{"formula": "pristine amorphous HfO2", "case": "reaction Hf(MeCp)2Me(OMe) → Hf(MeCp)2(OMe)* + Me* (Hf(MeCp)2Me(OMe) = methoxo(methyl)bis(methylcyclopentadienyl)hafnium), surface cell area 1.19 nm², p = 10 Pa", "xc": "transition-state theory on optB88-vdW//r2SCAN+rVV10", "remark": "r2SCAN+rVV10 missed its lab check on sticking probabilities; crowded by its periodic images; no saddle was found; one patch of a glass that a learned potential made; the adsorbed molecule has a nearly broken bond; the product can fall back, so it assumes a further step that takes 1 s", "log10 of the net rate per site in s⁻¹, ignoring competing reactions (150 °C)": 4.1, "log10 of the net rate per site in s⁻¹, ignoring competing reactions (250 °C)": 4.1, "log10 of the net rate per site in s⁻¹, ignoring competing reactions (350 °C)": 3.8, "log10 of the net rate per site in s⁻¹, ignoring competing reactions (450 °C)": 1.3}
{"formula": "bare TiN(100) slab", "case": "reaction MoCl5 → MoCl4* + Cl* at a full inhibitor layer of benzoic acid (bound by PhCOOH → C7H5O2* + ½ H2; 5.6 per nm²), less one molecule per cell,, surface cell area 1.78 nm², p = 10 Pa", "xc": "transition-state theory on optB88-vdW//r2SCAN+rVV10", "remark": "not checked against measurements; each molecule is taken to wait as the bound ion; from a constrained structure, not a true saddle; the adsorbed precursor is ionized, so this holds only at about one per cell; the top may be a constrained point on the way into the layer; with estimated vibrations", "log10 of the net rate per site in s⁻¹, ignoring competing reactions (250 °C)": -20.8, "log10 of the net rate per site in s⁻¹, ignoring competing reactions (400 °C)": -14.0, "log10 of the net rate per site in s⁻¹, ignoring competing reactions (550 °C)": -11.5}
{"formula": "amorphous SiO2 with 4.1 OH/nm²", "case": "reaction O-H* + TiI4 → O-TiI3* + HI at a full inhibitor layer of (dimethylamino)trimethylsilane (bound by SiMe3(NMe2) + H* → SiC3H9* + C2H7N; 2.8 per nm²), less one molecule per cell,, surface cell area 1.45 nm², p = 10 Pa", "xc": "transition-state theory on HSE06-D3(BJ)//r2SCAN+rVV10", "remark": "not checked against measurements; one patch of a glass that a learned potential made; the slab has a lower form; with estimated vibrations", "log10 of the net rate per site in s⁻¹, ignoring competing reactions (250 °C)": -1.0, "log10 of the net rate per site in s⁻¹, ignoring competing reactions (400 °C)": -1.0, "log10 of the net rate per site in s⁻¹, ignoring competing reactions (550 °C)": -0.9}
{"formula": "O-precovered W(110) (θ = 0.5 ML, threefold hollows, 2×1 structure)", "case": "reaction Ru(EtCp)2 → Ru(EtCp)* + EtCp* (Ru(EtCp)2 = bis(ethylcyclopentadienyl)ruthenium), surface cell area 1.13 nm², p = 10 Pa", "xc": "transition-state theory on rev-vdW-DF2//r2SCAN+rVV10", "remark": "this method missed its lab check on sticking probabilities; the saddle covers only part of the step; with estimated vibrations", "log10 of the net rate per site in s⁻¹, ignoring competing reactions (150 °C)": -6.1, "log10 of the net rate per site in s⁻¹, ignoring competing reactions (250 °C)": -5.1, "log10 of the net rate per site in s⁻¹, ignoring competing reactions (350 °C)": -4.4, "log10 of the net rate per site in s⁻¹, ignoring competing reactions (450 °C)": -4.0}